Calculations on a lithium atom occupying an iridium lattice site in iridium dioxide (space group P42/mnm) (1 in 8) with SevenNet-0 (machine-learned potential) yield a substitution energy of -1.59 eV. With LDA, we obtain for Mo substituting for Ta (site 2 of 3) in Ta2NbW3 (space group C2/m) (1 in 12) a density of states within about 0.4 eV of the Fermi energy of 0.655 states/eV per atom.